## orthorhombic nickel monosilicide (NiSi) (Pnma), carbon in an interstitial position, other low-energy configuration (not the ground-state site), C next to 4 Si and 2 Ni, Ni host atoms pushed off lattice sites, d = 0.78 Å to nearest ideal Ni site
DFT (r2SCAN) results
smallest ħω of the three localized C modes in a rigid host lattice: 48 meV
intermediate ħω of the three localized C modes in a rigid host lattice: 72 meV
highest vibrational mode energy ħω of C (host atoms fixed): 78 meV

## cubic titanium nitride (TiN) (Fm-3m), interstitial carbon (C_i) diffusion, equilibrium configuration C replacing N (host N ejected), highest transition state for diffusion in 3D, 2-fold N coordination
DFT (r2SCAN) results
ħω of C (softer of two modes perpendicular to the path, fixed host): 97 meV
vibrational quantum of C for the higher of two modes orthogonal to the reaction coordinate (rigid host): 101 meV

## hexagonal vanadium disilicide (VSi2) (P6222), carbon in an interstitial position, lowest-energy site, C coordinated by 4 Si and 4 V
DFT (r2SCAN) results
smallest ħω of the three localized C modes in a rigid host lattice: 54 meV
intermediate ħω of the three localized C modes in a rigid host lattice: 69 meV
highest vibrational mode energy ħω of C (host atoms fixed): 78 meV